Calculated properties

DD-PBE0 gives V_O in amorphous In-Ta-O (In:Ta = 5:1 at. ratio) (remark: a learned potential made the glass; not checked against measurements; single trapped electrons weren't searched, and may be lower in hybrids; at some sites another trap is over 1 eV lower) a standard deviation over sites of the transition level (+2/0, with both charges kept at one site) of 0.36 eV.